{"formula": "Cu3 W2 Zn1", "sg": "No. 123", "case": "with the lattice vectors of W₂Ir₃Zn", "xc": "r2SCAN meta-GGA", "electron-phonon resistivity at 300 K [μΩ·cm]": 19}
{"formula": "Ge2 Mg1 Rh2 Y1", "sg": "No. 164", "xc": "DFT (PBEsol)", "electron-phonon resistivity at 300 K [μΩ·cm]": 19}
{"formula": "Co3 Ni1 Si8", "sg": "No. 221", "xc": "r2SCAN meta-GGA", "electron-phonon resistivity at 300 K [μΩ·cm]": 8}
{"formula": "C1 N5 Nb6", "sg": "No. 187", "xc": "r2SCAN meta-GGA", "electron-phonon resistivity at 300 K [μΩ·cm]": 25}
{"formula": "WTiC2", "sg": "Amm2", "xc": "DFT (PBEsol)", "electron-phonon resistivity at 300 K [μΩ·cm]": 76}
{"formula": "Al1 Mo1 Ti1 Zn1", "sg": "No. 47", "case": "with the lattice vectors of TiMoAuAl", "xc": "r2SCAN meta-GGA", "electron-phonon resistivity at 300 K [μΩ·cm]": 19}
{"formula": "B1 Hf2 Ru6", "sg": "No. 225", "xc": "DFT (PBEsol)", "electron-phonon resistivity at 300 K [μΩ·cm]": 42}
{"formula": "Pt1 Rh1 Ru2", "sg": "No. 10", "xc": "r2SCAN meta-GGA", "electron-phonon resistivity at 300 K [μΩ·cm]": 11}
{"formula": "NbMoCN", "sg": "P-6m2", "xc": "DFT (PBEsol)", "electron-phonon resistivity at 300 K [μΩ·cm]": 48}
{"formula": "Cu2 In1 Pt1", "sg": "No. 123", "xc": "r2SCAN meta-GGA", "electron-phonon resistivity at 300 K [μΩ·cm]": 9}
{"formula": "Cu2 In1 Ni1", "sg": "No. 123", "xc": "r2SCAN meta-GGA", "electron-phonon resistivity at 300 K [μΩ·cm]": 8}
{"formula": "Mo1 Ta2", "sg": "No. 164", "xc": "DFT (PBEsol)", "electron-phonon resistivity at 300 K [μΩ·cm]": 13}